formula, system, theory, remark, CTL (+1/-1) relative to the m-HfO₂ VBM [eV], CTL (-1/-2) relative to the m-HfO₂ VBM [eV]
O vacancy plus F close to the interface between monoclinic-phase HfO₂(001) and amorphous SiO₂, "m-HfO₂ side of interface 2, defect-interface separation 0.5 Å", HISS, one site in one model; includes a wider rearrangement of the stack; the same calculation in HSE06 missed its lab check, 4.61, 6.02